{"formula": "In2ZnAg2S5", "sg": "C2221, No. 20", "case": "(310) surface", "xc": "r²SCAN", "surface energy [J/m2]": 0.46}
{"formula": "ZrMn6Sn6", "sg": "P6/mmm", "xc": "r2SCAN+DMFT at 600 K with a fixed double counting", "resistivity's change with a tenth of the assumed scattering rate [%]": 1, "paramagnet's power factor at 600 K by DMFT [μW/(cm K²)]": 0.0, "paramagnet's electronic thermal conductivity at 600 K by DMFT [W/(m K)]": 7.0}
{"formula": "CoThGe2", "sg": "Cmcm, No. 63", "xc": "the bands' velocities (r2SCAN, with PBEsol's spin-orbit correction)", "plasma energy in r2SCAN, with any correction for spin-orbit coupling [eV]": 3.87}
{"formula": "Y3InSe6", "sg": "Cmc21", "xc": "r2SCAN with independent particles and HSE06's gap, at long wavelengths", "long-wave birefringence by independent particles": 0.100, "long-wave refractive index by independent particles": 2.63}
{"formula": "Zn3WN4", "sg": "Pmn21", "xc": "HSE06 with spin-orbit coupling", "overall share of the conduction edge's spins on one axis in HSE06 [%]": 84, "excess of the least direct gap over the band gap with spin-orbit coupling in HSE06 [eV]": 0.18, "valley splitting of the valence edge in HSE06 [meV]": 0.000, "share of Rashba's pattern in the conduction edge's spins in HSE06 [%]": 13, "share of Rashba's pattern in the valence edge's spins in HSE06 [%]": 0.00}
{"formula": "FeCu2PbTe4", "sg": "I-42m, No. 121", "xc": "r²SCAN", "calculated band gap [eV]": 0.00}
{"formula": "ordered Mg1.5Hg0.5Au", "sg": "P4/mmm, No. 123", "xc": "r²SCAN", "volume [Å³/atom]": 18.5}
{"formula": "ordered Mg0.2Hg0.4Cd0.4Te", "sg": "Cm, No. 8", "xc": "r²SCAN", "shear modulus [GPa]": 14, "Young's modulus [GPa]": 37}
{"formula": "NaK2As", "sg": "P63/mmc, No. 194", "xc": "full matrix elements in PBEsol, on HSE06's bands", "electron mobility from full matrix elements [cm²/(V s)]": 560}
{"formula": "CdCsP", "sg": "P63/mmc, No. 194", "xc": "HSE", "volume [Å³/atom]": 32.9}
{"formula": "Zn2TeS", "sg": "I-42d", "xc": "r2SCAN+rVV10", "binding energy of the lowest exciton with the ions' screening [eV]": 0.0171, "radius of the lowest exciton with the ions' screening [Å]": 41.9, "phonon energy under which nine tenths of the ions' screening lies [meV]": 40, "share by which the ions weaken the binding of the lowest exciton, be it direct or indirect [%]": 45}
{"formula": "BeNaAs", "sg": "P63/mmc, No. 194", "xc": "r²SCAN", "formation energy [eV/atom]": -0.53}